First-principles data

Compound & Space group & System & Theory & Remark & Result & experimental value \\
\hline
Sr₂MnReO₆ & I4/mmm, #139 & - & DFT-r2SCAN & - & formation energy -2.49 eV per atom & - \\
RbK₃O₂ & P4̄m2, #115 & start: HSE06 & GW (G0W0 from HSE06) & - & calculated band gap 3.93 eV & - \\
AgBiCr₂O₆ & R3, #146 & transition: Curie & r²SCAN linear response, mean field & - & mean-field Curie temperature by linear response 436 K & - \\
NiF3 & R-3 & double counting: following, kelvin: 600 & PBEsol+DMFT at 600 K with no U on the anions, paramagnetic & - & paramagnet's gap by DMFT 1.2 eV; paramagnet's largest lasting local moment along one axis by DMFT 1.8 μB; largest instantaneous local moment along one axis by DMFT 1.84 μB & - \\
Pb₂SnBr₆ & R3̄m, #166 & - & DFT-HSE06 & - & calculated least direct gap 3.07 eV & - \\
NiMnS₂ & P3m1, #156 & - & DFT-r2SCAN & - & formation energy -0.73 eV per atom & - \\
Li₂Sn(OH)₆ & P3̄, #147 & - & r²SCAN+rVV10 & - & density 3.38 g/cm³; energy above competing phases 10 meV/atom; cohesive energy 4.03 eV/atom & - \\
Rb3FeO4 & I-42m & - & r²SCAN+U & - & formation energy -1.42 eV per atom & - \\
MnFeCo₄Ge₂ & P4/mmm, #123 & - & DFT-r2SCAN & - & density 8.86 g/cm³; energy above competing phases -12 meV/atom; cohesive energy 4.58 eV/atom; states at Fermi level 0.18 per eV per atom & - \\
LiMgVO₄ & Cmcm, #63 & - & r²SCAN+rVV10 & - & magnetic moment 0.00 μB per atom & - \\
Cu₂CrVO₄ & P2/m, #10 & - & r²SCAN+U & - & formation energy -1.77 eV per atom & - \\
Ga₂ZrTe₄ & P3̄m1, #164 & - & DFT-r2SCAN & - & magnetic moment 0.00 μB per atom & - \\
C₃HS₅Cl & P1, #1 & - & DFT-r2SCAN & - & calculated band gap 1.25 eV & - \\
orthorhombic perovskite KCaF₃ & - & - & r²SCAN+rVV10 & - & volume 16.3 Å³ per atom & - \\
orthorhombic TiNiSi & - & - & DFT-PBE & - & density 5.64 g/cm³; energy above competing phases -83 meV/atom; cohesive energy 5.72 eV/atom; states at Fermi level 0.15 per eV per atom & - \\
CuFe₂O₆ & P312, #149 & - & DFT-r2SCAN & - & volume 9.2 Å³ per atom & - \\
CoF3 & Pbam & - & r²SCAN+U & - & density 3.62 g/cm³; energy above competing phases 14 meV/atom & CoF3 (hexagonal, R-3c): density = 3.88 g/cm³ \\
LiErS2 & R-3m & - & DFT-HSE06 & 4f levels left out & calculated band gap 2.74 eV & - \\
CaI₂O₈ & P1̄, #2 & - & DFT-r2SCAN & - & formation energy -0.72 eV per atom & - \\
CuGeF7 & Imma & - & DFT-r2SCAN & - & magnetic moment 0.00 μB per atom & - \\
BiBS3 & P63 & - & r²SCAN+rVV10 & - & volume 22.5 Å³ per atom & - \\
LiAgFe₄O₈ & R3m, #160 & - & DFT-r2SCAN & - & largest atomic moment 3.86 μB; magnetisation 0.92 T; size of the spin polarisation at Fermi level 29 %; lead of parallel spins over the best other order -173 meV per magnetic atom & - \\
MoP₈ & C2/m, #12 & - & DFT-r2SCAN & - & formation energy -0.18 eV per atom & - \\
Ta₃As₂O₁₀F & C2, #5 & - & DFT-PBEsol & - & magnetic moment 0.00 μB per atom & - \\